[DFT-PBE] KMgAlF6 in F-43m: crystallographic density Dx = 2.91 g/cc, signed distance to the hull of all other phases (positive above) = 22 meV/atom, cohesive energy (E_coh) = 4.80 eV/atom